DFT results

PET-OMat-S (machine-learned potential) run on Mn-Fe compound MnFe₂ (Cmcm), +2.4% biaxial strain in the (100) plane finished: lowest ω_opt(Γ) (< 0 if imaginary) = 127.0 cm^-1
MACE-MPA-0 (machine-learned potential) run on KAlGe (P-6m2) finished: lowest ω_opt(Γ) (< 0 if imaginary) = 81.72 cm^-1
r²SCAN run on InBi (indium bismuthide) (P4/nmm), +0.8% biaxial strain in the (001) plane (remark: doubtful: it relaxed to a cell whose proportions differ from the given one's by over 8%) finished: lowest ω_opt(Γ) (< 0 if imaginary) = 39.91 cm^-1
PET-OMat-S (machine-learned potential) run on Ta-W-Mo compound TaW₃Mo₄ (Pmmm) finished: lowest ω_opt(Γ) (< 0 if imaginary) = 98.11 cm^-1
EAM (force field) run on Ru (ruthenium), +1.5% uniaxial strain along [11-20] finished: lowest ω_opt(Γ) (< 0 if imaginary) = 178.8 cm^-1
SevenNet-l3i5+D3(BJ) (machine-learned potential) run on Ag₂O₃ (silver(III) oxide) (Fdd2), +1.5% uniaxial strain along [001] finished: lowest ω_opt(Γ) (< 0 if imaginary) = 92.52 cm^-1
GGA-PBEsol run on Sr₃VPO₈ (R3m), at 5 GPa finished: lowest ω_opt(Γ) (< 0 if imaginary) = -54.48 cm^-1
GGA-PBEsol run on ZrN (zirconium nitride) (P6̄2m), +2.4% biaxial strain in the (0001) plane, other dimensions held finished: lowest ω_opt(Γ) (< 0 if imaginary) = 122.4 cm^-1
rVV10 run on SrC₂ (strontium carbide) (P4₂/mnm) finished: lowest ω_opt(Γ) (< 0 if imaginary) = -75.71 cm^-1
PET-OMAD-S+D3(BJ) (machine-learned potential) run on chalcopyrite AgGaSe2 (I-42d), +2.4% uniaxial strain along [110] finished: lowest ω_opt(Γ) (< 0 if imaginary) = 14.35 cm^-1
rVV10 run on TiReSSe3 (P3m1) finished: lowest ω_opt(Γ) (< 0 if imaginary) = 29.76 cm^-1
PET-MAD-S 1.6 (machine-learned potential) run on Pt₄S₇Te (R3m) finished: lowest ω_opt(Γ) (< 0 if imaginary) = 84.39 cm^-1
GGA-PBEsol run on Ca-Cd-Ga compound CaCdGa₃ (I4̄m2) finished: lowest ω_opt(Γ) (< 0 if imaginary) = 55.97 cm^-1
rVV10 run on SnSTe (R3̄m) finished: lowest ω_opt(Γ) (< 0 if imaginary) = 29.32 cm^-1
r²SCAN run on Z-phase TaCrN (P4/nmm), +0.75% biaxial strain in the (001) plane finished: lowest ω_opt(Γ) (< 0 if imaginary) = 109.4 cm^-1
rVV10 run on SNF (P4̄2₁c), at 4 GPa finished: lowest ω_opt(Γ) (< 0 if imaginary) = 66.12 cm^-1